DFT results

r2SCAN on HSE06 geometries run on monoclinic HfO2, Al–Sc complex (Al_Hf–Sc_Hf), charge -1, spin 1/2, about C1 symmetry, nucleus: Hf with 7 O at 2.03 to 2.29 Å, 2.12 Å from the atom with the most spin (remark: this charge is never the stable one; the isotropic part lacks core polarization) finished: isotropic ¹⁷⁷Hf hyperfine coupling a = -20.9 MHz, axial ¹⁷⁷Hf hyperfine coupling b (A∥ = a + 2b) = 0.75 MHz